LaGaAl (I4₁md, no. 109) was studied in r2SCAN, where its ΔE_f equals -0.67 eV/atom.
Ti₅Si₂C₃ (R3̄m, no. 166) was studied in r2SCAN, where its ΔE_f equals -0.90 eV/atom.
Sc6NiSi3 (P21/m) was studied in PBE, where its ΔE_f equals -0.55 eV/atom.
Within PBE0, Rb₃TlF₆ (I4/mmm, no. 139) is found to have a ΔE_f of -2.44 eV/atom.
BaGeOsO₆ (P312, no. 149) was studied in r2SCAN, where its ΔE_f equals -1.87 eV/atom.
CuNi₂S₄ (Fd3̄m, no. 227) was studied in PBE, where its ΔE_f equals -0.32 eV/atom.
K₄BeN₂ (R3̄m, no. 166) was studied in r2SCAN+rVV10, where its ΔE_f equals -0.14 eV/atom.
Within r2SCAN, parakeldyshite (Na₂ZrSi₂O₇) (P1̄, no. 2) is found to have a ΔE_f of -3.00 eV/atom. Measurements on Na2ZrSi2O7 (P-1) find a formation enthalpy of -3.1292 eV/atom (298 K).
KNbWO₆ (P2, no. 3) was studied in r2SCAN, where its ΔE_f equals -2.60 eV/atom.
Within r2SCAN, PdBi (Cmcm, no. 63) is found to have a ΔE_f of -0.25 eV/atom.
Within r2SCAN, NbVCo₂Sn₂ (P6₃/mmc, no. 194) is found to have a ΔE_f of -0.05 eV/atom.
Within r2SCAN, AcCdInO₄ (P4₁22, no. 91) is found to have a ΔE_f of -2.17 eV/atom.
PtSe₂ (P2₁/c, no. 14) was studied in r2SCAN+D4, where its ΔE_f equals -0.34 eV/atom.
CuICl (P2₁/c, no. 14) was studied in r2SCAN+rVV10, where its ΔE_f equals -0.46 eV/atom.
CaRe₂Ru₂B₄ (P4̄, no. 81) was studied in PBE, where its ΔE_f equals -0.30 eV/atom.
K₂SiSe₃ (C2/m, no. 12) was studied in r2SCAN, where its ΔE_f equals -1.14 eV/atom.
Within r2SCAN, BaIrGe2P (I4mm) is found to have a ΔE_f of -0.66 eV/atom.
Within PBE, CsTl2VS4 (I-42m) is found to have a ΔE_f of -0.82 eV/atom.
Within r2SCAN, BaYCuFeO₅ (P4mm, no. 99) is found to have a ΔE_f of -2.44 eV/atom.
LiGaP₂S₆ (P3̄1c, no. 163) was studied in r2SCAN+rVV10, where its ΔE_f equals -0.61 eV/atom.
Within PBE, Ni₄CuAl₃ (Im3̄m, no. 229) is found to have a ΔE_f of -0.50 eV/atom.
Au(AsF₆)F₂ (P1̄, no. 2) was studied in r2SCAN+D4, where its ΔE_f equals -1.77 eV/atom.
TiNbC₂ (I4₁/amd, no. 141) was studied in r2SCAN, where its ΔE_f equals -0.85 eV/atom.
RbCoS₂ (R3̄m, no. 166) was studied in r2SCAN, where its ΔE_f equals -0.74 eV/atom.
Sr₂(CN₂)Cl₂ (C2/m, no. 12) was studied in PBE, where its ΔE_f equals -1.60 eV/atom.
CsMnF₅ (Immm, no. 71) was studied in r2SCAN+U, where its ΔE_f equals -2.74 eV/atom.
Within HSE06, KRa₂Nb₃O₁₀ (Cmcm, no. 63) is found to have a ΔE_f of -2.81 eV/atom.
Within r2SCAN+D4, ZrNbI₅ (P1̄, no. 2) is found to have a ΔE_f of -0.89 eV/atom.
LaIn(BO₃)₂ (R3̄c, no. 167) was studied in r2SCAN, where its ΔE_f equals -2.79 eV/atom.
KAlO2 (Cmce) was studied in r2SCAN, where its ΔE_f equals -2.76 eV/atom. When KAlO2 (Pbca) is measured, the formation enthalpy is -1141 kJ/mol (298 K).
Within r2SCAN, Tl₂CrTiCl₆ (C2/m, no. 12) is found to have a ΔE_f of -1.46 eV/atom.
Ca₃InGeI₅ (P3m1, no. 156) was studied in optB86b-vdW, where its ΔE_f equals -1.27 eV/atom.